DFT results

With r2SCAN, we obtain for neutral Si_{Zn} (next to 8 Sc and 6 Zn) in Sc4Zn3Si (R-3m, no. 166) (32 atoms/cell) an average outward movement of the atoms coordinating the defect site of 0.020 Å and a largest atomic shift in the host crystal of 0.081 Å.

Calculations on neutral V_{Pd} in MgPd2Zn (I4/mmm, no. 139) (32 atoms/cell) with r2SCAN yield an average outward movement of the atoms coordinating the defect site of -0.027 Å and a largest atomic shift in the host crystal of 0.116 Å.

With r2SCAN, we obtain for neutral V_{In} in Ti3In (Pm-3n, no. 223) (32 atoms/cell) an average outward movement of the atoms coordinating the defect site of -0.038 Å and a largest atomic shift in the host crystal of 0.038 Å.

With r2SCAN, we obtain for a neutral P-on-As antisite (site 1 of 3) in Ga6PAs5 (R3) (24-atom cell) an average outward movement of the atoms coordinating the defect site of -0.063 Å and a largest atomic shift in the host crystal of 0.063 Å.

With r2SCAN+D3(BJ), we obtain for neutral S_{Sb} (site 2 of 2) in Bi2Sb2STe5 (Cm, no. 8) (30 atoms/cell) an average outward movement of the atoms coordinating the defect site of 0.016 Å and a largest atomic shift in the host crystal of 0.148 Å.

Calculations on neutral V_{P} (site 2 of 3) in GaAlPSb (Pm, no. 6) (24 atoms/cell) with r2SCAN yield an average outward movement of the atoms coordinating the defect site of -0.159 Å and a largest atomic shift in the host crystal of 0.518 Å.

With r2SCAN, we obtain for neutral V_{Sn} in Ba4SnP (P4/mmm, no. 123) (24 atoms/cell) an average outward movement of the atoms coordinating the defect site of 0.079 Å and a largest atomic shift in the host crystal of 0.083 Å.

With r2SCAN, we obtain for neutral V_{Y} in La2YPt2 (P4/mbm, no. 127) (30 atoms/cell) an average outward movement of the atoms coordinating the defect site of 0.237 Å and a largest atomic shift in the host crystal of 0.238 Å.

With r2SCAN, we obtain for neutral V_{Si} (site 1 of 2) in Mo2Si3C5 (Cm, no. 8) (30 atoms/cell) an average outward movement of the atoms coordinating the defect site of 0.335 Å and a largest atomic shift in the host crystal of 0.539 Å.

With r2SCAN, we obtain for neutral V_{Sc} in ScNi2Zn (P4/mmm, no. 123) (32 atoms/cell) an average outward movement of the atoms coordinating the defect site of -0.027 Å and a largest atomic shift in the host crystal of 0.148 Å.

With r2SCAN, we obtain for neutral V_{K} in K4AuCuAs2 (C2/m, no. 12) (32 atoms/cell) an average outward movement of the atoms coordinating the defect site of -0.077 Å and a largest atomic shift in the host crystal of 0.694 Å.

Calculations on neutral V_{P} in Li2Ba2PSb (P-6m2, no. 187) (24 atoms/cell) with r2SCAN yield an average outward movement of the atoms coordinating the defect site of 0.344 Å and a largest atomic shift in the host crystal of 0.344 Å.